| Formula | System | Functional | Remark | Result |
|---|---|---|---|---|
| free-standing HfO2 slab (parent phase: polar orthorhombic Pca21, orientation: (001), cation layers: 6) | polar axis: c, cell: 1x2 (52 Å²), positive face: F⁻ added, negative face: F replaces O, 1 of each per cell | HSE06 on r2SCAN+rVV10 geometries | not checked against measurements; the k-mesh can miss a band edge | electron affinity (EA) based on the bulk conduction band edge, on the face with negative polarisation charge 2.55 eV |
| a free-standing (112) film of 8 cation layers cut from tetragonal (P42/nmc) Hf0.5Zr0.5O2 | indexed on a 3.6 × 3.6 × 5.2 Å cell, Hf and Zr in alternate planes, with 1 NH3 taken up on each face per 37 Å² cell | r2SCAN+rVV10 | not checked against measurements; it may have no barrier to the lower form; sensitive to the arrangement of H; only metastable; the k-mesh can miss a band edge | electron affinity (E_vac − bulk EC), higher-E_vac face 2.57 eV; electron affinity E_vac − EC (bulk EC, lower of the two faces' vacuum levels) 2.44 eV |
| a free-standing (01-11) film of 6 cation layers cut from hexagonal (P-3m1) La2O3 | indexed on a 3.9 × 3.9 × 6.1 Å cell, 2×1 cell, with 2 × (O added as a peroxide) on each face per 55 Å² cell | one-shot HSE06 on r2SCAN+rVV10 orbitals and geometries | not checked against measurements; the k-mesh can miss a band edge | bulk-referenced electron affinity (average of the two surfaces) 1.42 eV |